DFT results

KTlTe3 (C2/c), gap: own, wavelength: 2000, thickness: 500
functional: r2SCAN+rVV10
birefringence at 2000 nm: 2.058